First-principles data

DFT (LDA) run on an α-In2Se3-type monolayer of Ga2Se3 in its polar form, the polar form is taken with its fourfold metal below and sixfold above, doped by two symmetric gates, carriers at 300 K, atoms held fixed, steps are vacuum above minus below, each extrapolated to the plane midway between the outermost atoms (remark: not checked against measurements) finished: potential step at a p-type carrier density of 10×10¹³ cm⁻² = -999.6 mV, potential step at a p-type carrier density of 3×10¹³ cm⁻² = -1148.0 mV, potential step at a p-type carrier density of 1×10¹³ cm⁻² = -1188.5 mV, ΔV (undoped) = -1208.3 mV, potential step at an n-type carrier density of 1×10¹³ cm⁻² = -1206.4 mV, potential step at an n-type carrier density of 3×10¹³ cm⁻² = -1208.2 mV
DFT (LDA) run on α-In2Se3-type monolayer of Ga2S3 in its polar form, the polar form is taken with its fourfold metal below and sixfold above, doped by two symmetric gates, carriers at 300 K, atoms held fixed, steps are vacuum above minus below, each extrapolated to the plane midway between the outermost atoms (remark: not checked against measurements) finished: potential step at a p-type carrier density of 10×10¹³ cm⁻² = -1263.9 mV, potential step at a p-type carrier density of 3×10¹³ cm⁻² = -1441.9 mV, potential step at a p-type carrier density of 1×10¹³ cm⁻² = -1490.8 mV, ΔV (undoped) = -1514.8 mV, potential step at an n-type carrier density of 1×10¹³ cm⁻² = -1513.2 mV, potential step at an n-type carrier density of 3×10¹³ cm⁻² = -1506.5 mV
r²SCAN+rVV10 run on a CuInP2S6-type monolayer of CuInP2Se6 in its polar form, the polar form is taken with its dipole pointing up, doped by two symmetric gates, carriers at 300 K, atoms held fixed, steps are vacuum above minus below, each extrapolated to the plane midway between the outermost atoms (remark: not checked against measurements) finished: potential step at a p-type carrier density of 10×10¹³ cm⁻² = 412.6 mV, potential step at a p-type carrier density of 3×10¹³ cm⁻² = 407.3 mV, potential step at a p-type carrier density of 1×10¹³ cm⁻² = 390.0 mV, ΔV (undoped) = 374.1 mV, potential step at an n-type carrier density of 1×10¹³ cm⁻² = 364.9 mV, potential step at an n-type carrier density of 3×10¹³ cm⁻² = 348.7 mV